Simulation summary

Li-Sc-Pt compound LiSc₂Pt (Fm3̄m), (1 1 0) surface, film 9.2 angstroms in thickness by r²SCAN+rVV10 -> calculated band gap 0.0 eV
ordered Cd₀.₇₅Hg₀.₂₅S₀.₂₅Te₀.₇₅ (P3m1) by SevenNet-0 (machine-learned potential) -> arithmetic mean of the Voigt and Reuss shear moduli 8.84 GPa, Young's modulus (Voigt–Reuss–Hill average) 24.43 GPa, C11 45.26 GPa, C12 30.33 GPa, C13 26.77 GPa, C33 52.98 GPa
Sn2GeSe6 (C2/m), sheet, 2 layers by PBE+D3(BJ) -> cleavage energy 0.4 J/m²
alpha-quartz SiO2 (P3121), (0001) surface, 9.2 Å film by PBE -> mean nearest-neighbour distance 1.599 Å, vertical distance between the film's topmost and bottommost nuclei 8.430 Å, smallest interatomic separation 1.527 Å
willemite-II Si3N4 (I-43d), Bi substituting for Si, 1 in 12 by PBEsol -> a-axis lattice constant 6.588 Å, average distance from the dopant site to its 4 nearest neighbors 2.166 Å, atomic volume change ΔΩ/Ω0 6.199 %
K₂NaAlH₆ (potassium sodium aluminum hydride) (Fm3̄m) by PBEsol -> formation energy per atom -0.3 eV per atom
ordered In₀.₅Al₀.₅P (Cm) by PET-OMat-S (machine-learned potential) -> volume 23 A^3/atom
ordered TiS₀.₅Te₁.₂₅Se₀.₂₅, 2D slab by PBEsol (remark: doubtful: it includes the strain energy of another functional's geometry) -> E_mix (reference: Ti₂SSe₃ and Ti₂STe₃ sheets of the same type) -1.412 meV atom⁻¹
LiNbS₃ (lithium niobium sulfide) (R3c), (112̄0) surface, film 9.5 angstroms in thickness by PET-MAD-S 1.6 (machine-learned potential) -> surface energy 0.3 J/m²
PbSiC2 (P63mc), (11-20) surface, 3.4 Å film by PBE -> ionisation energy 4.7 eV
Cd₂As₃I (C2/c) by PBEsol -> smallest interatomic separation 2.426 Å
hcp Re (112̄0) (P6₃/mmc), film 5.5 angstroms in thickness by PBE -> surface energy 3.2 J/m²